Calculated properties

TiCl2(NSi2H6)⁺ (rearranged) + Cl + 2e⁻ channel in the electron ionization of gas-phase TiCl3(NSi2H6) by r²SCAN-D4//ωB97X-D3(BJ) (remark: not checked against measurements) -> 0 K thermochemical limit for the reaction 11.39 eV
the gas-phase dissociative ionization e⁻ + SF4Br → SF3Br + F⁺ + 2 e⁻ by B2GP-PLYP-D3(BJ)//ωB97X-D3(BJ) (remark: not checked against measurements; a species has a lower, rearranged form; the neutral has a lower form) -> 0 K thermochemical limit for the reaction 18.80 eV
electron-induced loss of a singly charged fluorine cation from gas-phase Ta(CF3)F4 leaving neutral Ta(CF3)F3 and 2 free electrons by r²SCAN-D4//ωB97X-D3(BJ) (remark: not checked against measurements) -> 0 K thermochemical limit for the reaction 23.64 eV
gas-phase dissociative ionization e⁻ + Rh(OMe)2 → Rh(OMe) + OCH3⁺ (rearranged) + 2 e⁻ by r²SCAN-D4//ωB97X-D3(BJ) (remark: not checked against measurements) -> 0 K thermochemical limit for the reaction 10.69 eV
gas-phase dissociative ionization e⁻ + CH2tBu → tBu⁺ + CH2 + 2 e⁻, parent molecule: neopentyl radical by r²SCAN-D4//ωB97X-D3(BJ) (remark: not checked against measurements) -> 0 K thermochemical limit for the reaction 10.49 eV
gas-phase dissociative electron attachment e⁻ + AcOEt → OAc + C2H5⁻, parent molecule: ethyl acetate by CCSD(T)//ωB97X-D3(BJ) (remark: not checked against measurements) -> 0 K thermochemical limit for the reaction 4.04 eV
the gas-phase dissociative ionization e⁻ + AsO2I → AsOI⁺ + O + 2 e⁻ by ωB97M-V//ωB97X-D3(BJ) (remark: not checked against measurements) -> 0 K thermochemical limit for the reaction 12.29 eV
electron-impact cracking of NbO(NH2) gas to NbO⁺ + NH2 + 2e⁻ by B2GP-PLYP-D3(BJ)//ωB97X-D3(BJ) (remark: not checked against measurements) -> 0 K thermochemical limit for the reaction 10.75 eV
electron-induced loss of a singly charged fluorine cation from gas-phase CF3CH2I leaving neutral CH2ICF2 and 2 free electrons, parent molecule: 1,1,1-trifluoro-2-iodoethane by r²SCAN-D4//ωB97X-D3(BJ) -> 0 K thermochemical limit for the reaction 22.49 eV
electron-induced loss of a singly charged chlorine cation from gas-phase B(GeH3)Cl2 leaving neutral B(GeH3)Cl and 2 free electrons by ωB97M-V//ωB97X-D3(BJ) (remark: not checked against measurements) -> 0 K thermochemical limit for the reaction 18.15 eV
gas-phase ion-pair dissociation e⁻ + WClBr2 → WBr2⁺ + Cl⁻ + e⁻ by CCSD(T)//ωB97X-D3(BJ) (remark: not checked against measurements) -> 0 K thermochemical limit for the reaction 8.67 eV
gas-phase dissociative ionization e⁻ + MoO2Cl2(NMe3) → MoO2Cl2 + NMe3⁺ + 2 e⁻ by PBE0-D3(BJ)//ωB97X-D3(BJ) (remark: not checked against measurements) -> 0 K thermochemical limit for the reaction 8.42 eV